Simulation summary

DFT (r2SCAN) gives the AlN(0001)/TaNi$_{2}$Ga interface a specific interfacial energy of 2.24 J m⁻².

DFT (r2SCAN) predicts that the AlGaAs$_{2}$(110)/V interface has a specific interfacial energy of 0.62 J m⁻².

DFT (r2SCAN) predicts that the Si(001)/Ir$_{2}$Si interface, with segregated Ga has a specific interfacial energy of -0.01 J m⁻².

DFT (r2SCAN) gives the 6H-SiC(000-1)/VP interface a specific interfacial energy of 1.29 J m⁻².

DFT (r2SCAN) predicts that MgIn on Ge(111) has a specific interfacial energy of 0.47 J m⁻².

DFT (r2SCAN) gives the Si(001)/α-FeSi$_{2}$ interface, with segregated Er a specific interfacial energy of 0.60 J m⁻².

DFT (r2SCAN) gives the InAlP$_{2}$(001)/CuGa$_{2}$ interface a specific interfacial energy of 0.55 J m⁻².

DFT (r2SCAN) predicts that the BP(001)/VSi$_{2}$ interface has a specific interfacial energy of 1.98 J m⁻².

DFT (r2SCAN) predicts that the SiGe(110)/TaNi$_{2}$Ga interface has a specific interfacial energy of 0.62 J m⁻².

DFT (r2SCAN) gives the Ge(110)/ZrIr$_{3}$ interface a specific interfacial energy of 0.00 J m⁻².

DFT (r2SCAN) predicts that the AlN(000-1)/ErAu interface has a specific interfacial energy of 0.92 J m⁻².

DFT (r2SCAN) predicts that the 4H-SiC(000-1)/TaV$_{2}$ interface has a specific interfacial energy of 0.59 J m⁻².

DFT (r2SCAN) predicts that CoSi on ZnS(110) has a specific interfacial energy of 2.12 J m⁻².

DFT (r2SCAN) gives the diamond(110)/CaPb$_{3}$ interface a specific interfacial energy of 4.59 J m⁻².

DFT (r2SCAN) gives the Si(111)/YGa$_{6}$ interface a specific interfacial energy of 0.50 J m⁻².

DFT (r2SCAN) predicts that the AlN(0001)/PdBi$_{2}$ interface has a specific interfacial energy of 1.95 J m⁻².

DFT (r2SCAN) predicts that the 3C-SiC(110)/HfMo$_{2}$ interface has a specific interfacial energy of 1.84 J m⁻².

DFT (r2SCAN) predicts that TiPt3 on Si(001) has a specific interfacial energy of -0.03 J m⁻².

DFT (r2SCAN) predicts that the BAs(001)/Zr$_{3}$Cu$_{4}$Si$_{2}$ interface has a specific interfacial energy of 0.91 J m⁻².

DFT (r2SCAN) predicts that PdGe on Cd2SeTe(001) has a specific interfacial energy of 0.60 J m⁻².

DFT (r2SCAN) predicts that the Ga$_{2}$AsSb(110)/Lu$_{3}$Si$_{5}$ interface has a specific interfacial energy of -0.03 J m⁻².

DFT (r2SCAN) gives TiAl3 on 3C-SiC(001) a specific interfacial energy of 2.18 J m⁻².

DFT (r2SCAN) gives the Si(110)/ZrSi$_{2}$ interface, with segregated Se a specific interfacial energy of 0.91 J m⁻².

DFT (r2SCAN) gives the AlSb(001)/LaGa$_{2}$ interface a specific interfacial energy of -0.18 J m⁻².